Calculated properties

PBEsol gives NaAgLi2H8N4 (space group C2, monoclinic) an average bond length from Na to its 15 closest atoms of 2.699 angstrom and an average bond length from Ag to its 15 closest atoms of 2.662 angstrom.